Computed values

Crystal & Symmetry & Method & Remark & Zn$_{2}$SeTe–Zn$_{2}$SeS mixing energy (R3m endmembers as reference) [meV atom⁻¹] \\
\hline
Zn$_{4}$Se$_{2}$TeS & Pm, #6 & B1WC & doubtful: it includes the strain energy of another functional's geometry & 17.72 \\